{"compound": "W2IrRh5", "space_group": "Amm2", "method": "DFT-LDA", "remark": "doubtful: it includes the strain energy of another functional's geometry", "mixing energy relative to WIr3 and WRh3 in the P63/mmc structure [meV per atom]": -5.896}